Calculated properties

When monoclinic PuTl3F7 in Cm is calculated with r2SCAN+U, the volume is 20.2 Å³ per atom.